Simulation summary

Calculations on a Zn atom (neighbours O at 1.95, 1.99 and 2.01 Å; H at 1.76 Å; nearest metal Ga at 3.00 Å; 1.76 Å from the defect) at an O vacancy holding one H (charge 0; as H on metal; the missing O was bonded to 2 Ga and 1 Zn; nearest metals Ga at 1.8 Å, Zn at 2.0 Å, Ga at 2.4 Å, Ga at 2.6 Å and Zn at 3.2 Å) in Ga-Zn-O in the amorphous phase (Ga:Zn at. ratio 2:1) with LAK on r2SCAN geometries (remark: not checked against measurements; a learned potential made the glass; it may ionize in a larger cell; the isotropic part lacks core polarization; this form is never the stable one in HSE06) yield an a_iso(⁶⁷Zn) of 63.2 MHz, a principal value of A(⁶⁷Zn) with the smallest magnitude of 58.9 MHz, a ⁶⁷Zn HFC tensor principal value of intermediate magnitude of 60.0 MHz and a principal value of A(⁶⁷Zn) with the largest magnitude of 70.7 MHz.

Calculations on the protolytic elimination of CH4 from Si(CH3)4 + HBr to form SiBr(CH3)3 in the gas phase with ωB97X-D3(BJ) yield a length of the reacting Si–C bond in the first reactant of 1.88 Å, a MBO(Si–C) for the reacting bond in the first reactant of 1.12, a Hirshfeld partial charge on the Si atom of the first reactant of 0.39 e, a H–Br bond length (reacting bond, second reactant) of 1.42 Å and a Mayer bond index for the H-Br bond that reacts in the second reactant of 0.99.

With optB86b-vdW on r2SCAN geometries, we obtain for vacancy-mediated Mg diffusion in iridium oxide (IrO2) [P42/mnm, #136] (substitutional on the Ir site, paired with V_Ir) (remark: the same calculation in r2SCAN missed its lab check; a structure wasn't relaxed in its final electronic state) an activation energy of diffusion at a fixed vacancy concentration of 4.82 eV.

With r2SCAN+rVV10, we obtain for O2 on the unhydrogenated diamond(100) (2×1) surface with symmetric C–C dimers (associative (non-dissociative) adsorption at 0.99 nm⁻²) (remark: at best metastable, as a reacted form is lower in r2SCAN+rVV10) a deformation energy of the substrate of 0.22 eV, an E_def(adsorbate) of 1.81 eV, an interaction energy between the distorted adsorbate and distorted surface of -4.68 eV, a nonlocal dispersion component of E_ads of -0.17 eV, a ZPE change on adsorption of 0.10 eV and a harmonic wavenumber of the highest-frequency adsorbate mode of 1141 cm^-1.

Calculations on the aqueous Si-Si cleavage reaction between HF and the Si(SiH3)(OH)2-SiH3 cluster model of silicon (etchant at 1 mol/L, no additional explicit waters, direct adduct-free path) with ωB97M-V/SMD//B3LYP-D4 (remark: this method missed its lab check) yield a ΔE‡_elec(gas) contribution to ΔG‡ (25 °C) of 116.0 kJ mol⁻¹, a continuum solvation contribution to the Gibbs energy of activation at 25 °C of 7.0 kJ mol⁻¹, a ΔZPE‡ at 25 °C of -1.8 kJ mol⁻¹, a finite-temperature enthalpy correction to the Gibbs free energy barrier (without ZPVE) at 25 °C of -2.8 kJ mol⁻¹ and an activation entropy term −TΔS‡ at 25 °C of 34.2 kJ mol⁻¹.

With HSE06, we obtain for a Ga substitutional on Al neighboring a Mg substitutional on Al in corundum (alumina) (charge 0, spin 1/2, about C1 symmetry, nucleus: Ga with 5 O at 1.84 to 2.08 Å, part of the defect, 2.33 Å from the atom with the most spin) a nuclear quadrupole coupling constant (NQCC) of gallium-69 of 26.1 MHz, an EFG asymmetry (V_xx − V_yy)/V_zz of 0.21, an integrated spin magnetization in the atom's Voronoi volume of -0.001 electrons, a s contribution to the site's PAW-sphere spin magnetisation of -0.004 electrons, an integrated p spin density inside the atomic PAW sphere of -0.005 electrons and a d contribution to the site's PAW-sphere spin magnetisation of 0.007 electrons.

Calculations on F2 adsorbed on fluorinated rutile TiO2(110), with 5.2 terminal F and 5.2 bridging F per nm² (coverage 0.87 per nm², intact) with HSE06-D3//r2SCAN+rVV10 (remark: not checked against measurements; depends on the slab's thickness; the surface is metastable, as it has a lower form; at best metastable, as a reacted form is lower in r2SCAN+rVV10) yield an adsorption energy E_ads (negative = exothermic) of -0.08 eV.

With HSE06 on r2SCAN geometries, we obtain for an O atom (bonded to 2 In, 1 Ga and 1 Zn; 3.40 Å from the defect) at interstitial H (charge +1; as a hydroxyl; nearest metals Zn at 2.3 Å, Zn at 2.4 Å, Zn at 2.5 Å, Ga at 2.6 Å and In at 2.9 Å) in amorphous phase of InGaZnO4 (3 K/ps quench) (remark: such values missed their lab check; a learned potential made the glass; includes a lasting rearrangement of the glass) a C_Q (e²qQ/h) of ¹⁷O of 1.86 MHz.

With RPBE on rescaled r2SCAN geometries, we obtain for a suspended (110)-oriented film, 2.94 nm in thickness, of molybdenum disilicide (MoSi2) [I4/mmm, #139] (13 atomic layers thick, top surface covered by an ordered oxygen overlayer at 5.6 atoms nm⁻², T = 300 K, current ∥ [1-10]) (remark: not checked against measurements) a Sharvin conductance per unit width of 7.15 G₀/nm, a specific ballistic conductance G_b/A of 0.186 ×10¹⁵ S/m², a specific ballistic conductance (G/A) divided by its bulk value of 1.61, a conductivity normalised by its bulk value at the same constant τ of 1.03 and a ballistic conductance relative to the clean film along the same crystal direction of 0.856.

Calculations on a single aluminum adatom at a close-packed step of Ag(100) with transition-state theory on r2SCAN+rVV10 (remark: this method missed its lab check on barriers; the prefactor is assumed, and may be tenfold off) yield an exchange rate per path for step descent at 25 °C of 2.5e+08 s⁻¹, an exchange rate per path for step descent at 100 °C of 1.9e+09 s⁻¹, an exchange rate per path for step descent at 250 °C of 2e+10 s⁻¹ and an exchange rate per path for step descent at 400 °C of 7.1e+10 s⁻¹.

Calculations on an In atom (bonded to 5 O; to 4 O without the defect; 3.30 Å from the defect) at interstitial H (charge +1; as a hydroxyl; nearest metals Ga at 2.4 Å, Ga at 2.6 Å, In at 2.6 Å, Zn at 2.8 Å and In at 3.3 Å) in amorphous 1:4:1 indium-gallium-zinc oxide with r2SCAN (remark: not checked against measurements; a learned potential made the glass; includes a lasting rearrangement of the glass; without the cell's charged background, about 0.2 eV higher per unit of positive charge; with the core hole its sign may differ) yield an initial-state In 1s core-level shift (CLS) from the mean In binding energy in the defect-free film of 0.22 eV and an initial-state contribution to the In 1s binding energy shift, referenced to the same atom with no defect present of 0.01 eV.

Calculations on an added antimony atom in sp²-hybridized amorphous BN (averaged over the lowest-energy site in each cell) with HSE06 on r2SCAN geometries (remark: not checked against measurements; the glass is a bond-switching model; the guest binds to a flaw of the glass in some cells) yield a transition level ε(+/2+) measured from the VBM of 0.72 eV and a transition level ε(0/+) measured from the VBM of 1.18 eV.

With PBEsol, we obtain for the band of the symmetric C-H stretch of CH3 bonded to C (2 modes per cell) at the reacting site after the step AlMe2(OiPr) → AlMe(OiPr)* + Me* on Mo(110) with no preadsorbed species (slab model with a cell area of 1.1 nm²) (remark: such values missed their lab check in r2SCAN+rVV10; the product may have lower forms) an ω_harm (intensity-weighted mean) of 2922 cm^-1.

Calculations on an O substitutional on N neighboring a Zr substitutional on Al in wurtzite aluminum nitride [P63mc, #186] (charge +1, spin 1/2, about Cs symmetry, nucleus: Zr with 4 N at 2.04 to 2.69 Å and 1 O at 2.20 Å, part of the defect and with the most spin) with DD-PBE0 on HSE06 geometries (remark: hardly checked against measurements for such a metal; the orbital term is left out, and may be large; the isotropic part lacks core polarization) yield a b(⁹¹Zr) (axial hf coupling, A∥ = a + 2b) of 21.0 MHz.

Calculations on the reaction C=C + HCl → C(Cl)-CH of one molecule with one C=C bond in amorphous carbon hydrogenated to 36 at.% H (model composition C96H54) (at one 1.34 Å bond picked for a low transition state, with the attacked C bonded to 3 C, and the double bond's other C to 1 H and 2 C at angles of 119° and 126° to the bond) with r2SCAN+rVV10 (remark: not checked against measurements; the glass is a bond-switching model) yield an energy of the molecular precursor state relative to the gas-phase molecule plus the empty glass of -0.25 eV.

Calculations on gaseous ReOF (name: fluorooxorhenium) with binary-encounter-Bethe (BEB) theory on G0W0 levels//ωB97X-D3(BJ) (remark: not checked against measurements) yield a k_iz (Maxwellian, T_e = 2 eV) of 2.9e-16 m³/s, a k_iz (Maxwellian, T_e = 3 eV) of 2e-15 m³/s, a k_iz (Maxwellian, T_e = 5 eV) of 1.2e-14 m³/s and a k_iz (Maxwellian, T_e = 10 eV) of 5.6e-14 m³/s.